DFT results

| crystal | space group | system | method | remark | result |
|---|---|---|---|---|---|
| hydroxylated m-HfO2(-111) slab with 2.3 singly coordinated and 2.3 bridge-bonded OH groups per nm² of surface | - | surface O atom (bonded to H and Hf, and to Ga of the adsorbate; accepting an H bond from O; 0.1 Å above the adsorbate-free surface's top heavy atom) beside intact adsorbed GaMe3, adsorbate coverage of 0.76 per nm² | r2SCAN ΔSCF on r2SCAN+rVV10 geometries | its lab check passed, but had no case like this | O 1s binding energy (referenced to the vacuum level of the adsorbate-free surface, calibrated to one measured line) 536.68 eV; binding energy offset of the oxygen 1s photoemission peak from the substrate's own peak 1.48 eV; O 1s initial-state shift vs. the substrate line 0.54 eV; O 1s final-state shift vs. the substrate line 0.94 eV |
| aqueous [Zn(NO2)(H2O)4]⁺ | - | distorted octahedral, singlet, ligand bound by 2 O; ligand, in any protonation state: nitrite | ωB97M-V/SMD//B3LYP-D4 with no outer waters | - | Zn IAO atomic charge 1.52 e; IAO-derived net charge of bound NO2 -0.80 e; mean net charge per inner-sphere water molecule in the intrinsic atomic orbital basis 0.07 e; IAO charge on the most positive H 0.441 e |
| the gas-phase reaction Ga(OtBu)3 → Ga(OH)(OtBu)2 + Me2C=CH2 | - | - | ωB97M(2)//PBE0-D3(BJ) | not checked against measurements | heat of reaction at 298 K (ΔH, negative if exothermic) 66.8 kJ mol⁻¹ |
| a single Co adatom at an A step (with a square microfacet) of Cu(111) | - | - | transition-state theory on RPBE with r2SCAN+rVV10's prefactor | the same calculation in r2SCAN+rVV10 missed its lab check on barriers | rate constant k(25 °C) per path for descent of the step by hopping 280 s⁻¹; rate constant k(100 °C) per path for descent of the step by hopping 28000 s⁻¹; rate constant k(250 °C) per path for descent of the step by hopping 5.2e+06 s⁻¹; rate constant k(400 °C) per path for descent of the step by hopping 9.5e+07 s⁻¹ |
| MoCp2Cl2 adsorbed on Mo(110) | - | - | rev-vdW-DF2 | some starts fell apart, so it may be short-lived | r(Mo–H) within the adsorbate 1.79 Å; d_max(C-H) within the adsorbate 1.26 Å; d_max(Mo-Cl) within the adsorbate 2.55 Å |
| HfO2/Si(001) | - | added Sb atom (bonded to 3 Si at 2.55 to 2.65 Å and 1 Hf at 3.34 Å; 0.3 Å into the Si from the interface) at a Si dangling bond (backed by three Si) with Sb in place of the Si (charge 0; 0.3 Å into the Si from the interface) in a stack | HSE | one small model of the interface | Sb IAO charge (ground state) -0.06 e |
| TS for the homogeneous vapor-phase exchange of ligands that converts TaF5 and SiH2Cl2 into TaClF4 and SiH2ClF | - | via the spin-singlet route | ωB97X-D3(BJ) | - | interatomic distance R(Si-F) of the incipient bond 1.83 Å; Mayer bond order between the bond-forming Si and F atoms 0.57 |
| pristine anatase TiO2(101) | - | ordered monolayer of the sulfonic acid C6H6O3S (R-SO3H → RSO3* + H*, R = phenyl, H* on a surface anion), 3.45 molecules/nm², 2 per cell | BEEF-vdW on rev-vdW-DF2 geometries | this kind of calculation missed its lab check; such changes were mostly too negative | work function shift ΔΦ on coating (vacuum-level step, excluding band bending) -1.06 eV |
| α-quartz SiO2 | P3221, no. 154 | As atom occupying a Si lattice site, spin state with total moment 1 μB for defect charge 0 and 0 μB for defect charge -1 | HISS + one-dimensional multiphonon theory with HSE06 coupling | one charge is never the lowest (negative U); such values missed their lab check badly, and real capture can be far faster | electron capture cross-section σn at 300 K via direct multiphonon emission, defect charge q = 0 before capture 1.6e-18 cm² |
| C2H2 on the silicon-terminated PtSi(011) surface, Miller index referred to axes b < a < c | - | - | detailed balance with unit sticking on r2SCAN+rVV10//rev-vdW-DF2 | the same calculation in rev-vdW-DF2 missed its lab check on binding energies | common logarithm of the desorption rate coefficient k_des in s⁻¹ at 200 °C -10.0; common logarithm of the desorption rate coefficient k_des in s⁻¹ at 300 °C -5.3; common logarithm of the desorption rate coefficient k_des in s⁻¹ at 400 °C -2.1 |
| reaction cyclo[CH2CH2CH2CH2CH2]* → cyclo[CH2CH2CH2CH2CH]* + H* on Si-terminated ZrSi2(021) (axes c < a < b) | - | - | harmonic transition-state theory on optB88-vdW//rev-vdW-DF2 | the same calculation in rev-vdW-DF2 missed its lab check on barriers; the barrier may be too low, as DFT didn't follow the whole path | log10(k1/s⁻¹), forward step, T = 200 °C 0.0; log10(k1/s⁻¹), forward step, T = 300 °C 2.0; log10(k1/s⁻¹), forward step, T = 400 °C 3.4; log10 of the backward rate constant in site⁻¹ s⁻¹ at 300 °C and unit coverages -3.8; log10 of the reactive sticking coefficient at 300 °C -9.7 |
| β-Ga2O3 | C2/m | vacancy of Ga next to interstitial H, charge -2, on the Ga site with 4 O at 1.84 to 1.87 Å, the Ga site with 4 O at 1.84 to 1.87 Å and the Ga site with 4 O at 1.84 to 1.87 Å | r²SCAN | - | atoms-in-molecules (AIM) charge of one oxygen atom 3.2 Å from the defect's center -1.29 e; O Bader charge (mean of 2 atoms, 3.8 Å from defect centre) -1.30 e; atoms-in-molecules (AIM) charge of one oxygen atom 4.3 Å from the defect's center -1.31 e; atoms-in-molecules (AIM) charge of one oxygen atom 5.5 Å from the defect's center -1.27 e; atoms-in-molecules (AIM) charge of one gallium atom 5.6 Å from the defect's center 1.99 e |
| β-Ga2O3 (space group C2/m) doped with 1.6×10²¹ cm⁻³ Sc (4.17% substitution on the Ga sublattice) | - | periodically repeated neutral dopants, site with 6 O neighbors and point symmetry m, r2SCAN lattice constants of the pristine host, no SOC | r²SCAN | not checked against measurements | CB velocity ratio (doped/undoped, corrected for zone folding, at the EF expected for 1 e⁻ per dopant) 0.99; spectral weight retained by the unfolded CB at the energy that one electron per dopant would fill it to 97 %; Sc character of the CB (at EF for 1 e⁻ per dopant) 0.6 %; fraction of the conduction band on the replaced host atom prior to doping, at the filling level for one electron per dopant 2.0 % |
| gaseous Mo(cod)(CO)4 | - | name: tetracarbonyl(1,5-cyclooctadiene)molybdenum | B2GP-PLYP-D3(BJ)//ωB97X-D3(BJ) | not checked against measurements | VIE 7.47 eV; adiabatic ionisation potential (AIP) 7.28 eV; adiabatic EA 0.09 eV; E(neutral) − E(anion) at the anion's equilibrium geometry 1.01 eV |
| reaction MoO2(NH2)2⁺(g) → MoO(NH2)2(g) + O⁺(g) | - | - | ωB97M-V//ωB97X-D3(BJ) | not checked against measurements; a ground state's spin is unsure | reaction energy for dissociation at 0 K 10.66 eV |
| Si-O bond breaking by HF(aq) plus H3O⁺(aq) in SiO2 modeled as a SiF3-OSi(OH)3 cluster | - | associative route in 1 M pre-associated etchant with 3 extra explicit solvent waters | B3LYP-D4/C-PCM | this method missed its lab check | G(top) − G(bottom) at 25 °C for the two points that set the ωB97M-V barrier 29.7 kJ mol⁻¹ |